DFT results

When a Cl-on-O substitution (2-fold site) in strontium vanadium oxide (SrV3O7) [Pmmn] (7.14% Cl substitution) is calculated with PBEsol (remark: doubtful: the moment doesn't fit the electron count, so bands are partly filled on this k-mesh), the net spin magnetic moment per cell is 6.5 μ_B and the maximum spin magnetic moment on a single atom is 1.498 μ_B. We ran r2SCAN on a neutral Li vacancy (site 5 of 5) in β-lithium hexafluorovanadate(III) (60-atom host supercell, chemical potentials taken from the elemental phases) and found that its energy of formation is 3.72 eV. When neutral interstitial Ba in intermetallic Ba2MgZn3Ga4 [P-4m2] (30 atoms/cell) is calculated with OFR2, the average DOS within approximately ±0.4 eV of the Fermi level is 0.433 states/eV per atom. We ran r²SCAN+D3(BJ) on scandium germanide (Sc5Ge3) [P63/mcm] and found that its average DOS within approximately ±0.4 eV of the Fermi level is 0.567 states/eV per atom. When La3Y5Bi4As2Te2 [Cm] is calculated with MACE-MPA-0 (machine-learned potential), the average volume per atom is 31.2 Å3/atom. When Cr2Pd2AgAu3 [Fmmm] is calculated with r2SCAN, the ΔEf is -0.12 eV per atom. When a S-on-O substitution in copper bismuth oxide (CuBiO2) [Immm] (substituted fraction x = 1/16) is calculated with HSE06 (remark: doubtful: it includes the strain energy of another functional's geometry), the energy of substitution is 1.90 eV. We ran r2SCAN on intermetallic Ni2Co8Pt [C2/m] and found that its ΔEf is -0.04 eV per atom.